Simulation summary

Calculations on an interstitial niobium atom in silicon (net magnetization 3 μB (q = +2), 2 μB (q = +1)) with HSE06 hybrid DFT yield a ΔQ (+2/+1) of 0.90 amu^½ Å and a maximum displacement of any atom between the q = +2 and q = +1 geometries of 0.05 angstrom. With r2SCAN+rVV10, we obtain for the reaction O-H* + Hf(NEtMe)4 → O-Hf(NEtMe)3* + HNEtMe (first ligand exchange) on hydroxylated HfO2 (monoclinic) (-111), 2.3 terminal + 2.3 bridging OH/nm^2 (cell cross-section 1.31 nm² parallel to the surface) a zero-point energy correction to the activation energy from the adsorbed state of -0.09 eV, a zero-point energy correction to the transition-state energy relative to the separated reactants of -0.06 eV, a ZPE contribution to the adsorption energy of the precursor state before reaction of 0.03 eV and a ΔZPE of reaction (separated reactants → separated products) of 0.03 eV. Calculations on the H-transfer step from adsorbed CHCCC to the Ru(10-15) surface, CHCCC* → CCCC* + H* with harmonic transition-state theory on RPBE//rev-vdW-DF2 yield a lg(k_fwd/s⁻¹) at 200 °C of 5.7, a lg(k_fwd/s⁻¹) at 300 °C of 7.0, a lg(k_fwd/s⁻¹) at 400 °C of 7.8 and a 300 °C reverse rate constant per site at unit coverages, log10(k/s⁻¹) of 6.2. Calculations on the H-transfer step from adsorbed CH3CH2C(O)CHCHC to the Rh(211) surface, CH3CH2C(O)CHCHC* → CH3CHC(O)CHCHC* + H* with rev-vdW-DF2 yield a C–H distance in the transition state, breaking bond of 1.49 angstrom, a ν‡ (magnitude of the imaginary frequency, fixed slab) of 797 1/cm, a Bader charge on the adsorbate in the transition state (net) of -0.77 e and a ZPVE correction to the forward barrier height of -0.19 eV. With HSE06 on r2SCAN geometries, we obtain for an O atom (bonded to 1 In and 2 Ga; 2.32 Å from the defect) at an O vacancy (charge +2; the missing O was bonded to 2 In, 1 Ga and 1 Zn; nearest metals In at 2.3 Å, Zn at 2.4 Å, In at 2.4 Å, Ga at 2.7 Å and Zn at 3.2 Å) in non-crystalline InGaZnO4 formed by cooling at 3 kelvin per picosecond (remark: such values missed their lab check; a learned potential made the glass) a ¹⁷O quadrupolar coupling constant C_Q of 5.78 MHz. With HSE06 on r2SCAN geometries, we obtain for an O atom (of a hydroxyl; neighbours In at 2.15 Å (which has 6 O), In at 2.23 Å (5 O), In at 2.43 Å (5 O); H at 0.976 Å; 0.98 Å from the defect) at interstitial H (charge -1; as a hydroxyl; nearest metals In at 2.6 Å, In at 2.6 Å, Zn at 2.7 Å, In at 2.7 Å and Zn at 2.7 Å) in amorphous In-Zn oxide (In:Zn = 1:1) (remark: such values missed their lab check; a learned potential made the glass; the structure isn't a minimum in HSE06; it may ionize in a larger cell; metals trap two of the electrons, and in HSE06 such forms are almost never as stable as charge +1; includes a lasting rearrangement of the glass) a ¹⁷O quadrupolar coupling constant C_Q of -5.61 MHz and a η (EFG) of 0.55. With a collision-limit estimate on ωB97M(2)//PBE0-D3(BJ), we obtain for the gas-phase reaction HfCpCl3 → HfCpCl2 + Cl (remark: not checked against measurements) a log10 of an upper bound on the high-pressure rate constant in s⁻¹ at 200 °C of -36.0, a log10 of an upper bound on the high-pressure rate constant in s⁻¹ at 300 °C of -26.6 and a log10 of an upper bound on the high-pressure rate constant in s⁻¹ at 400 °C of -20.0. Calculations on SiH3N(CH3)2(ad) → SiH2N(CH3)2(ad) + H(ad) on Ni/Si-terminated NiSi(111) precovered with CH2CHCH2 at 1.7 × 10¹⁴ cm⁻² (1.16 nm² of surface per periodic cell) with rev-vdW-DF2 (remark: this method missed its lab check on clean surfaces' barriers; it binds differently on the clean surface; the clean surface's value is doubtful) yield a change in transition-state energy from the clean surface, with both energies relative to the gas of 0.26 eV. Calculations on C on O's site next to a vacancy of O in beta-Ga2O3 (C2/m) (charge +2, on the O site with 4 Ga at 1.87 to 2.08 Å and the O site with 3 Ga at 1.84 to 1.94 Å, atom: Ga with 4 O at 1.88 to 2.19 Å and 1 C at 1.97 Å, 2.0 Å from the defect) with r2SCAN ΔSCF (remark: such values missed their lab check, which had only other elements) yield a gallium 2p core-electron binding energy minus its value at the same site in the defect-free lattice of 0.40 eV, a ΔE_B(Ga 2p) relative to the perfect-crystal Ga site average of 0.36 eV, an initial-state Ga 2p binding-energy shift with respect to the corresponding site in the pristine crystal of 0.71 eV and a core-hole screening component of the gallium 2p XPS chemical shift vs. the same crystallographic site in the defect-free crystal of -0.31 eV. Calculations on Ta in place of one Si atom 4.1 Å below the Si-terminated NbSi2(10-12) surface with r2SCAN+rVV10 on rescaled rev-vdW-DF2 geometries (remark: the same calculation in rev-vdW-DF2 missed its lab check on pure metals) yield a reaction energy ΔE for host + Ta(s) → Ta-substituted host + Si(s) of 1.83 eV. With r2SCAN meta-GGA, we obtain for an indium substitutional on zirconium in baddeleyite (zirconia) (net charge -1 e) an average Bader charge of 2 O atoms 2.1 Å from the defect center of -1.28 e, a mean net Bader charge of 2 oxygen atoms located 2.2 Å from the center of the defect (algebraically lower of 2 site types there) of -1.34 e, an O QTAIM charge (single atom, 2.2 Å from the defect centre, higher-valued of 2 site types there) of -1.29 e, a Bader charge on a single O atom at 2.3 Å from the defect centre of -1.34 e, a Bader charge on a single O atom at 2.4 Å from the defect centre of -1.34 e and a Bader charge on a single Zr atom at 3.3 Å from the defect centre of 2.65 e. Calculations on the etch step (*O)SiF3 + PF5(g) → *OPF4 + SiF4(g) (PF5 breaking the last Si-O back bond; once the site has reacted with 1 HF) on α-quartz SiO2(0001) with 9.7 geminal silanols per nm² (1.44 nm² cell) with r2SCAN+rVV10 (remark: this method missed its lab check on barriers; other bonds change too; the saddle covers only part of the step) yield a reverse barrier from the adsorbed products of 1.09 eV. Calculations on the N + Sr system (two neutral atoms in free space) (vs. E_cm, classical scattering on the repulsive part of V(r), lowest state found) with scalar-relativistic PBE0 (remark: not checked against measurements) yield a transport cross-section σ_tr at E = 100 eV of 2.57 Å², a transport cross-section σ_tr at E = 300 eV of 1.53 Å², a transport cross-section σ_tr at E = 1000 eV of 0.714 Å² and a transport cross-section σ_tr at E = 3000 eV of 0.312 Å². Calculations on the H-transfer step from adsorbed (CH3)2NNH2 to the Mo(110) surface, (CH3)2NNH2* → CH3N(CH2)NH2* + H* with rev-vdW-DF2 (remark: not checked against measurements) yield a reaction energy E_rxn, non-interacting separate adsorbates of -0.79 eV. With RPBE on r2SCAN geometries, we obtain for dissolved W in diniobium nitride (No. 162) (element-rich limits at μ_i = μ_i(pure element) or where a vacancy formation energy reaches zero, other compounds neglected) (remark: the same calculation in r2SCAN missed its lab check) a Nb-rich equilibrium activation enthalpy of diffusion via V_Nb, with its most stable site as the zero of energy of 5.90 eV and an equilibrium activation energy for diffusion by the Nb vacancy mechanism, relative to its most stable site (N-rich limit) of 4.68 eV. With r2SCAN+rVV10//rev-vdW-DF2, we obtain for SiH2Cl/C54-TiSi2(111) (Si-terminated, Si precoverage 8.8 nm⁻²) (1.36 nm² of surface per periodic cell) (remark: the same calculation in rev-vdW-DF2 missed its lab check on clean surfaces) a formation energy relative to SiH4(g), HCl(g) and H2(g) of -1.48 eV and a change in adsorbate binding energy from the clean surface (positive = weakened, negative = strengthened) of -0.14 eV.